According to GGA-PBEsol, Cd5Hg3Te8 [P-4, tetragonal] has a calculated E_gap (HOMO-LUMO) of 0.077 eV.
At the r2SCAN+D3(BJ)-ATM level, a Cu atom occupying a Ca lattice site (CuCa) in fluorite CaF2 (sublattice concentration 1/8) shows a calculated E_gap (HOMO-LUMO) of 1.499 eV.
According to r²SCAN, a P atom occupying a N lattice site (PN) (site 3 of 4) in GaN7Sc6 [I4/mmm, tetragonal] (with 14.3% phosphorus) has a calculated E_gap (HOMO-LUMO) of 0.000 eV.
According to r²SCAN, an Au atom occupying a Sn lattice site (AuSn) in rutile O2Sn (sublattice concentration 1/8) has a calculated E_gap (HOMO-LUMO) of 0.000 eV.
According to HSE06, a neutral missing K atom (VK) in K2S4SrZn2 [C2/m, monoclinic] (simulation box of 27 atoms) has a calculated E_gap (HOMO-LUMO) of 0.000 eV.
At the r²SCAN level, an Al atom occupying a Zn lattice site (AlZn) (site 2 of 3) in Hg5Te8Zn3 [P1, triclinic] (sublattice concentration 1/6) shows a calculated E_gap (HOMO-LUMO) of 0.000 eV.
According to B3LYP, a Bi atom occupying a Ge lattice site (BiGe) in clinopyroxene GeMnO3 (sublattice concentration 1/8) (remark: not the ground state) has a calculated E_gap (HOMO-LUMO) of 1.870 eV, a total spin moment per cell of 39 μ_B and a maximum spin magnetic moment on a single atom of 4.384 μ_B.
At the HSE06 level, an In atom occupying a Te lattice site (InTe) (next to 3 As) in As2Ge2Te5 [P-3m1, trigonal] (sublattice concentration 1/20) shows a calculated E_gap (HOMO-LUMO) of 0.000 eV.